Calculations on TiSnTaSe₆ (space group P3m1) with vdW-DF3-opt2 yield a volume per atom of 23.1 Å³/atom.
With DFT-PBEsol, we obtain for NiAg₃ (space group Pmmm) a polycrystalline transverse sound velocity of 1.799 km s⁻¹ and a Debye temperature Θ_D from the average sound velocity of 245.0 K.
With PBE0, we obtain for Ba2MnTeO6 (space group Fm-3m) (+1.5% biaxial strain in the (001) plane) (remark: not the ground state) a net spin moment of 0.50 μ_B/atom.
With DFT-HSE06, we obtain for ErCoZn (space group Imma) a calculated band gap E_g of 0.00 eV.